Computed values

Nb$_2$SrBa$_3$O$_9$ in P6$_3$/mmc by the Bethe-Salpeter equation (on r2SCAN's bands, from G0W0's gap) → calculated optical gap (first bright exciton, based on the G₀W₀ band gap) 4.68 eV
UBe16C9 in P63/mmc by DFT-r2SCAN (remark: the magnetic order is undecided) → maximum magnetic moment on an individual atom 1.31 Bohr magnetons, spontaneous magnetization 0.10 T, magnitude of the spin polarization at the Fermi level 40 %
Be$_2$Hf in P6$_3$/mmc by DFT-r2SCAN → atomic volume 13.1 Å³ per atom
ScHo$_3$O$_6$ in R-3 by DFT-r2SCAN (remark: 4f moments left out) → magnetic moment per atom 0.00 μB per atom
kaolinite Al$_2$Si$_2$O$_9$H$_4$ by r2SCAN+rVV10 → calculated band gap E$_g$ 5.76 eV
A15 BiNb$_3$ by DFT-r2SCAN → atomic volume 19.2 Å³ per atom
TlHg$_2$Sr in Fm-3m by DFT-PBEsol → mass density 10.87 g/cm3, N(E$_F$) 0.48 per eV per atom
CsAuI$_4$O$_{12}$ in P1 by DFT-PBEsol → mass density 5.49 g/cm3
strontium trisulfide (SrS$_3$) in P-42$_1$m by HSE06+D3 → magnetic moment per atom 0.00 μB per atom
rubidium indium diselenide (RbInSe$_2$) in I4/mcm, carriers: electrons by a thermal average over PBEsol's bands (fitted to HSE06's) → HSE06 conductivity effective mass of electrons 0.254 m_e
CsAg2VO4 in I-42m by DFT-HSE06 → calculated direct band gap 3.13 eV
InTa2S4 in R-3m by r2SCAN+rVV10 → magnetic moment per atom 0.00 μB per atom
InMg$_3$ in Fm-3m by DFT-r2SCAN → formation enthalpy -0.06 eV atom⁻¹
AgBa in Pm-3m by DFT-r2SCAN → magnetic moment per atom 0.00 μB per atom
CuLuSe$_2$ in Pnma by r2SCAN+D4 → magnetic moment per atom 0.00 μB per atom
Co$_3$LaO$_6$ in C2/m by r2SCAN+U → mass density 5.90 g/cm3, E$_{hull}$ (compound itself excluded from the hull) 6 meV atom⁻¹
LaHSe in P-6m2 by DFT-r2SCAN → atomic volume 20.0 Å³ per atom
Tl$_2$CuMg$_3$Sr$_3$ in P-62m by DFT-r2SCAN → mass density 5.09 g/cm3, E$_{hull}$ (compound itself excluded from the hull) 62 meV atom⁻¹, cohesive energy (E$_{coh}$) 2.31 eV atom⁻¹, N(E$_F$) 0.65 per eV per atom
CuAuS in Cmme by DFT-r2SCAN → formation enthalpy -0.13 eV atom⁻¹
FeCa$_2$N$_2$ in C2/m by DFT-r2SCAN → mass density 3.49 g/cm3, E$_{hull}$ (compound itself excluded from the hull) -27 meV atom⁻¹, cohesive energy (E$_{coh}$) 4.58 eV atom⁻¹
(HF)(NF3) in P21 by DFT-r2SCAN → r2SCAN high-frequency relative permittivity 1.82
ZrBe$_2$F$_8$ in I-4 by DFT-HSE06 → calculated band gap E$_g$ 8.04 eV
MoCrMgO$_4$ in P4$_1$22 by r2SCAN+U → atomic volume 11.2 Å³ per atom
SnHgTl$_2$Se$_4$ in I-42m by perturbation theory for the dielectric response (r2SCAN) → optical dielectric constant entering the Fröhlich polaron model 9.27